Calculated properties

## NaV3Br8 (R-3m)
r2SCAN+U+rVV10 results
states at the Fermi level per eV per atom of its element (V 3d): 1.08
states at the Fermi level per eV per atom of its element (Br 4p): 0.097

## Na2CeNdSe4 (P2/m)
HSE results
remark: 4f levels left out
theoretical band gap: 2.66 eV

## Ce3Ga4Cl (I4/mcm)
r²SCAN results
reflectance (450 nm): 48 %
reflectance (550 nm): 50 %
reflectance (633 nm): 51 %
reflectance (650 nm): 51 %

## LaAt3 (Cmcm)
r2SCAN shifted to the HSE06 gap with spin–orbit coupling results
refractive index at 589 nm (along a): 3.07
refractive index at 589 nm (along b): 2.73
refractive index at 589 nm (along c): 3.05

## TlPbYBr6 (P-31c)
r2SCAN+rVV10 results
formation energy: -1.49 eV per atom

## Na2MoF6 (P42/mnm)
r2SCAN+U results
net magnetic moment: 0.22 μB per atom

## AgPbPuCl6 (P42nm)
r2SCAN+U results
sizes of spin moments (with spin-orbit coupling, Pu): 4.57 μB
net spin moment (with spin-orbit coupling): 4.85 μB per formula unit

## RaAc2Mn2O7 (I4/mmm)
r2SCAN+U results
magnetisation: 0.54 T
spin polarisation at Fermi level: 100 %